First-principles data

Calculations on tetragonal Ag1 Al1 Co1 Cu1 (I-4m2) with PET-OMat-S (machine-learned potential) yield a volume of 13.6 A^3/atom.
With MACE-MPA-0 (machine-learned potential), we obtain for PtNi5 (P2/m) (+2.25% uniaxial strain along [010]) a volume of 12.0 A^3/atom.
With PBE+U, we obtain for monoclinic Nb2 O10 Ta1 V1 (Pm) (12 GPa) a volume of 12.9 A^3/atom.
With SevenNet-0 (machine-learned potential), we obtain for α-sodium aluminate (R-3m) a volume of 9.7 A^3/atom.
With PET-OMat-S (machine-learned potential), we obtain for Cd3Pr (R-3m) (+2% biaxial strain in the (0001) plane) a volume of 25.5 A^3/atom.
With PBEsol, we obtain for BaTeSe (Fmmm) a volume of 34.1 A^3/atom.
Calculations on orthorhombic As1 Ni2 O6 Sb1 (Cmcm) with PBE+U yield a volume of 13.1 A^3/atom.
With MACE-MPA-0 (machine-learned potential), we obtain for tetragonal Ge1 Mo1 Si1 (I4mm) (+2.4% (110) biaxial strain) a volume of 15.1 A^3/atom.